At the GGA-PBEsol level, the (112̄0) surface plane of FrICl₂ (space group R3̄m) (9.5 Å film) shows a calculated band gap of 2.1 eV.